Calculated properties

r2SCAN molecular dynamics run on bare NiO(100), recoil ejection of Ni from the surface, kick along the outward normal to the Ni atom, which has 5 Ni-O bonds to the surface and lies 0.01 Å below the highest atom, 1.38 nm² cell at 0 K (remark: not checked against measurements) finished: residual outward Ek of escaped Ni (est., E_recoil = 8.785 eV) = 0.43 eV, residual outward Ek of escaped Ni (est., E_recoil = 11.57 eV) = 3.21 eV